| formula | case | theory | manganese–hydrogen distance (centre to ligand) [Å] | hydrogen–manganese–hydrogen angle [degrees] |
|---|---|---|---|---|
| gaseous MnH2 | name: manganese dihydride | ωB97X-D3(BJ) | 1.697 | 180 |